Computed values

1. orthorhombic In₃BAl₂Sb₆ [#25]: SevenNet-0 (machine-learned potential) E_f 0.0 eV per atom
2. rhombohedral ordered Mg₀.₂Hg₀.₂Zn₀.₆Se [#160], keeping the MgHgZn₃S₅ lattice: HSEsol computed E_g (direct) 1.574 eV
3. rhombohedral Cu₃TaSSe₃ [#160]: rSCAN (remark: doubtful: it includes the strain energy of another functional's geometry) E_f -0.6 eV per atom
4. tetragonal copper monoxide (CuO) [#131]: DFT (PBEsol) D(E) averaged from about 0.2 eV below to about 0.2 eV above E_F 0.545 states/eV per atom, avg. Fermi velocity v_F 3.060 10⁵ m/s
5. orthorhombic Sc₅GaN₆ (scandium gallium nitride) [#47]: PET-OMAD-S (machine-learned potential) E_f -1.8 eV per atom
6. orthorhombic ordered Ti₀.₅Hf₀.₅B [#38]: rev-vdW-DF2 D(E) averaged from about 0.2 eV below to about 0.2 eV above E_F 0.555 states/eV per atom, avg. Fermi velocity v_F 3.734 10⁵ m/s
7. MgCu2GeTe4 [I-42m], +4.5% biaxial strain in the (001) plane: PBEsol+D3(BJ) strain-induced change in total energy 17.50 meV atom⁻¹, mean in-plane stress σ_∥ (positive = tensile) 2.218 GPa
8. tetragonal Al₂CS [#122]: DFT (PBEsol) lowest zone-centre optic mode frequency (negative when imaginary) 184.1 cm-1, ε_∞ (isotropic average) 6.703, n_avg (long-wavelength limit, mean over directions) 2.589
9. monoclinic ordered In₀.₂₅Ga₀.₇₅Sb [#8]: HSE06 hybrid DFT m_e* 0.03 m₀
10. Ag2HgGeS4 [I-42m]: DFT-LDA V/N 22 Å^3/atom
11. WRuIr2 [Cmcm]: BLYP D(E) averaged from about 0.2 eV below to about 0.2 eV above E_F 0.431 states/eV per atom
12. triclinic TeSe₃O [#1]: r2SCAN50 computed bandgap 4.5 eV
13. tetragonal Ti-Pd compound TiPd₄ [#87]: DFT (PBEsol) C33 249.2 GPa, C44 99.32 GPa, ν (Hill average) 0.352, polycrystalline P-wave velocity 5.176 km s⁻¹, isotropic aggregate V_S 2.475 km s⁻¹, elastic Debye temperature θ_D 339.1 K
14. ZrTi2InB [P4/mmm]: DFT (PBEsol) D(E) averaged from about 0.2 eV below to about 0.2 eV above E_F 0.716 states/eV per atom, G_H 91.33 GPa, Hill-averaged Young's modulus 221.9 GPa, C11 287.1 GPa, C12 59.98 GPa, C13 42.30 GPa
15. tetragonal V-Ir-Rh compound VIr₂Rh [#123], -2% (110) biaxial strain: DFT (PBEsol) lowest zone-centre optic mode frequency (negative when imaginary) 116.7 cm-1
16. cubic cadmium(II) selenide [#216], +3% strain along the [110] axis, no transverse cell relaxation: optB86b-vdW lowest zone-centre optic mode frequency (negative when imaginary) 153.5 cm-1
17. rhombohedral ordered Ga₀.₅Al₀.₅N [#166], under 4.5 GPa: r2SCAN meta-GGA V/N 9 Å^3/atom
18. PdPtNi2 [P4/mmm]: DFT (PBEsol) D(E) averaged from about 0.2 eV below to about 0.2 eV above E_F 1.588 states/eV per atom, avg. Fermi velocity v_F 2.735 10⁵ m/s, degree of spin polarisation around E_F -57.41 %, G_H 91.79 GPa, Hill-averaged Young's modulus 243.0 GPa, C11 320.9 GPa
19. orthorhombic Hf-Ir compound HfIr₂ [#65]: vdW-DF-C09 (remark: doubtful: it includes the strain energy of another functional's geometry) E_f -0.9 eV per atom
20. trigonal Sn₃S₂Se₄ [#164], keeping the Zr₃S₂Se₄ lattice: HSE06 hybrid DFT computed E_g (direct) 1.687 eV
21. trigonal VNb₃C₂N₂ [#156]: SevenNet-0 (machine-learned potential) B_0 281 GPa
22. tetragonal Nb-Ag compound NbAg₃ [#129]: DFT (PBEsol) (remark: doubtful: two programs disagree under PBEsol) V/N 17 Å^3/atom
23. AgAlS2 [P3m1], +1.5% biaxial strain in the (0001) plane: HISS computed bandgap 3.4 eV; vs lab value: unstrained AgAlS2 (chalcopyrite, I-42d): band gap 3.13 eV
24. orthorhombic BaMgCdGe₂ (barium magnesium cadmium germanide) [#22]: BEEF-vdW computed bandgap 0.0 eV